Calculated properties

| Compound | System | Method | Remark | net spin moment [μ_B/atom] |
|---|---|---|---|---|
| elemental silver | (0001)-oriented film, about 14 Å thick, with Ni for the outermost Ag | PBE | doubtful | 0.22 |